Calculations on Ga2TeS (P-3m1) (+6.75% shear strain between [1-100] and [0001]) with r2SCAN+D3(BJ) yield a mean distance to the nearest neighbour of 2.459 Å, a shortest distance from S to its first shell of neighbours of 2.406 Å and a longest distance from S to its first shell of neighbours of 2.412 Å.
Calculations on BaSrHf₂O₆ (R3, #146) (sheared by +0.75% between the [0001] and [112̄0] axes) with DFT (r2SCAN) yield a mean distance to the nearest neighbour of 2.150 Å, a shortest distance from Sr to its first shell of neighbours of 2.451 Å and a longest distance from Sr to its first shell of neighbours of 2.620 Å.
Calculations on TaNb4N5 (Amm2) (on the lattice of TaW4N5) with DFT (r2SCAN) yield a mean distance to the nearest neighbour of 2.190 Å and a mean distance from the Nb site to its 6 nearest neighbours of 2.201 Å.
With DFT (r2SCAN), we obtain for Sc₂ZnIn (P4/mmm, #123) (sheared by +2.25% between the [100] and [001] axes) a mean distance to the nearest neighbour of 2.914 Å, a shortest distance from Zn to its first shell of neighbours of 2.870 Å and a longest distance from Zn to its first shell of neighbours of 2.917 Å.
With DFT (r2SCAN), we obtain for TiCr₅ (C2/m, #12) (cell parameters taken from TiV₅) a mean distance to the nearest neighbour of 2.558 Å and a mean distance from the Cr site to its first shell of neighbours of 2.709 Å.
Calculations on LaCu₂HgSi (I4mm, #107) (cell parameters taken from LaZn₂HgSi) with DFT (r2SCAN) yield a mean distance to the nearest neighbour of 2.617 Å and a mean distance from the Cu site to its 4 nearest neighbours of 2.543 Å.
Calculations on Ba₄Cd₂Sb₃P (Cm, #8) (cell parameters taken from Ba₄Zn₂Sb₃P) with DFT (r2SCAN) yield a mean distance to the nearest neighbour of 2.986 Å and a mean distance from the Cd site to its 4 nearest neighbours of 2.829 Å.
With DFT (r2SCAN), we obtain for wurtzite CdSe ((101̄0)-plane biaxial strain: +2%, cell clamped out of plane) a mean distance to the nearest neighbour of 2.687 Å, a shortest distance from Cd to its first shell of neighbours of 2.687 Å and a longest distance from Cd to its first shell of neighbours of 2.703 Å.
Calculations on InGa₃PSb₃ (P3m1, #156) (+2% strain along the [0001] axis, no transverse cell relaxation) with DFT (r2SCAN) yield a mean distance to the nearest neighbour of 2.595 Å, a shortest distance from Ga to its first shell of neighbours of 2.408 Å and a longest distance from Ga to its first shell of neighbours of 2.713 Å.
Calculations on Hf₂SiN₄ (P3̄m1, #164) (cell parameters taken from Hf₂CN₄) with DFT (r2SCAN) yield a mean distance to the nearest neighbour of 1.847 Å and a mean distance from the Si site to its 2 nearest neighbours of 1.564 Å.
With hybrid DFT (HSE06), we obtain for SrAgAsO₄ (Cmcm, #63) (cell parameters taken from CaAgAsO₄) a mean distance to the nearest neighbour of 1.861 Å and a mean distance from the Sr site to its 6 nearest neighbours of 2.415 Å.
Calculations on Mg₂Sc₂Cu (I4/mmm, #139) (-1.5% strain along the [100] axis, no transverse cell relaxation) with DFT (r2SCAN) yield a mean distance to the nearest neighbour of 2.892 Å, a shortest distance from Mg to its first shell of neighbours of 3.063 Å and a longest distance from Mg to its first shell of neighbours of 3.278 Å.
Calculations on InAl₃Bi₄ (P3m1, #156) (cell parameters taken from InAl₃Sb₄) with DFT (PBEsol) yield a mean distance to the nearest neighbour of 2.691 Å and a mean distance from the Bi site to its 4 nearest neighbours of 2.709 Å.
Calculations on Ca2CdTe2S (Immm) (on the lattice of Ca2MgTe2S) with DFT (r2SCAN) yield a mean distance to the nearest neighbour of 2.872 Å and a mean distance from the Cd site to its 6 nearest neighbours of 2.997 Å.
With DFT (r2SCAN), we obtain for SnZnO2 (I41/amd) (remark: doubtful) a mean distance to the nearest neighbour of 2.077 Å.
With DFT (r2SCAN), we obtain for MnRe₃Ga₄Si₄ (I4mm, #107) (+3% strain along the [110] axis, no transverse cell relaxation) a mean distance to the nearest neighbour of 2.542 Å, a shortest distance from Ga to its first shell of neighbours of 2.579 Å and a longest distance from Ga to its first shell of neighbours of 3.255 Å.
Calculations on MoTi₅N₆ (P4/mmm, #123) (cell parameters taken from ZrTi₅N₆) with DFT (r2SCAN) yield a mean distance to the nearest neighbour of 2.136 Å and a mean distance from the Mo site to its 6 nearest neighbours of 2.171 Å.
With hybrid DFT (HSE06), we obtain for LiCuSe (F-43m) (on the lattice of LiCuS) a mean distance to the nearest neighbour of 2.407 Å and a mean distance from the Se site to its 8 nearest neighbours of 2.407 Å.
Calculations on Cs₂Li₂ThO₄ (C2/m, #12) (cell parameters taken from Rb₂Li₂ThO₄) with DFT (r2SCAN) yield a mean distance to the nearest neighbour of 2.207 Å and a mean distance from the Cs site to its 6 nearest neighbours of 2.996 Å.
With DFT (r2SCAN), we obtain for MgCdZn₂S₄ (R3m, #160) (-3.6% strain along the [112̄0] axis, no transverse cell relaxation) a mean distance to the nearest neighbour of 2.349 Å, a shortest distance from Cd to its first shell of neighbours of 2.468 Å and a longest distance from Cd to its first shell of neighbours of 2.508 Å.
With DFT (r2SCAN), we obtain for CsRbCaH₄ (I4mm, #107) (sheared by +1.5% between the [100] and [001] axes) a mean distance to the nearest neighbour of 2.505 Å, a shortest distance from Cs to its first shell of neighbours of 3.034 Å and a longest distance from Cs to its first shell of neighbours of 3.259 Å.
Calculations on Sc₂SeTe₂ (R3̄m, #166) (sheared by +1.5% between the [11̄00] and [112̄0] axes) with r2SCAN+rVV10 yield a mean distance to the nearest neighbour of 2.820 Å, a shortest distance from Sc to its first shell of neighbours of 2.813 Å and a longest distance from Sc to its first shell of neighbours of 2.883 Å.
With DFT (r2SCAN), we obtain for KLaTi₂O₆ (C2/m, #12) (+2% strain along the [010] axis, no transverse cell relaxation) a mean distance to the nearest neighbour of 1.990 Å, a shortest distance from Ti to its first shell of neighbours of 1.740 Å and a longest distance from Ti to its first shell of neighbours of 1.981 Å.
Calculations on zinc-blende CdS (F4̄3m, #216) ((111)-plane biaxial strain: +3%, cell clamped out of plane) with DFT (r2SCAN) yield a mean distance to the nearest neighbour of 2.586 Å, a shortest distance from S to its first shell of neighbours of 2.586 Å and a longest distance from S to its first shell of neighbours of 2.603 Å.
Calculations on TaV₂CN₂ (Cm, #8) (cell parameters taken from TaNb₂CN₂) with DFT (r2SCAN) yield a mean distance to the nearest neighbour of 2.176 Å and a mean distance from the V site to its 6 nearest neighbours of 2.229 Å.
Calculations on antiperovskite Sc₃InN (-3% strain along the [111] axis, no transverse cell relaxation) with DFT (r2SCAN) yield a mean distance to the nearest neighbour of 2.382 Å, a shortest distance from Sc to its first shell of neighbours of 2.205 Å and a longest distance from Sc to its first shell of neighbours of 2.205 Å.
Calculations on Mg3NAs (Pm-3m) (on the lattice of Mg3NSb) with hybrid DFT (HSE06) yield a mean distance to the nearest neighbour of 2.349 Å and a mean distance from the As site to its 12 nearest neighbours of 3.067 Å.
Calculations on Rb2TlInO4 (P2/m) (+2% biaxial strain in the (010) plane, other dimensions held) with DFT (r2SCAN) yield a mean distance to the nearest neighbour of 2.428 Å, a shortest distance from In to its first shell of neighbours of 2.257 Å and a longest distance from In to its first shell of neighbours of 2.271 Å.
With rVV10, we obtain for VSnS₃Se (P3m1, #156) (cell parameters taken from VPtS₃Se) a mean distance to the nearest neighbour of 2.499 Å and a mean distance from the Sn site to its 6 nearest neighbours of 2.552 Å.
Calculations on Be₂ZnCdS₄ (Pm, #6) (cell parameters taken from Be₂ZnCdSe₄) with DFT (r2SCAN) yield a mean distance to the nearest neighbour of 2.278 Å and a mean distance from the S site to its first shell of neighbours of 2.386 Å.
With DFT (r2SCAN), we obtain for Zn3SSeTe (Cm) (+1.12% shear strain between [001] and [010]) a mean distance to the nearest neighbour of 2.410 Å, a shortest distance from Se to its first shell of neighbours of 2.459 Å and a longest distance from Se to its first shell of neighbours of 2.473 Å.
Calculations on NiPtAl2 (P4/mmm) (+1.6% uniaxial strain along [001], other dimensions held) with DFT (r2SCAN) yield a mean distance to the nearest neighbour of 2.602 Å, a shortest distance from Pt to its first shell of neighbours of 2.602 Å and a longest distance from Pt to its first shell of neighbours of 3.258 Å.